Computed values

| Formula | Case | Theory | Remark | Harmonic wavenumber [cm-1] | Harmonic wavenumber with D in place of H [cm-1] |
|---|---|---|---|---|---|
| α-cristobalite SiO2(101) with a single-silanol density of 4.9 nm⁻² | band of the O-H stretch of weakly hydrogen-bonded OH bonded to Si (the 2nd highest in wavenumber of 3 such; one mode per cell) at the reacting site after the step Zr-O-H* + HfCl4 → Zr-O-HfCl3* + HCl (earlier: ZrCl4 binds at O-H and loses Cl as HCl, then H2O replaces the grafted group's Cl with OH, releasing HCl (three times)), 1.6 nm² surface cell | r²SCAN+rVV10 | such values missed their lab check in r2SCAN+rVV10; the product may have lower forms | 3694 | 2690 |